RPBE//rev-vdW-DF2 predicts that the reaction Ru(EtCp)* + O* → Ru* + cyclo[C(CH2CH3)(O)CHCHCHCH]* on Ru(10-15) (remark: the saddle is only one stage's, and another may be higher; the barrier may be far too high, as the path may not begin at the reactant's lowest pose; DFT didn't follow the whole path) has an E_TS − E_IS, with the reactants adsorbed separately as the initial state of 2.44 eV.
optB88-vdW//rev-vdW-DF2 predicts that the reaction ScCl3* + H* → ScCl2* + HCl* on Al/Sc-terminated Al3Sc(111) precovered with 10.3 H per nm² (cell cross-section 1.16 nm^2) (remark: the same calculation in rev-vdW-DF2 missed its lab check on clean surfaces' barriers; the barrier may be far too high, as the path may not begin at the reactant's lowest pose; the layer rearranges into a higher form than its reference, and a lower one may exist; the saddle is mainly another motion than the bond's breaking) has an E_TS − E_IS, with the reactants adsorbed separately as the initial state of 2.65 eV.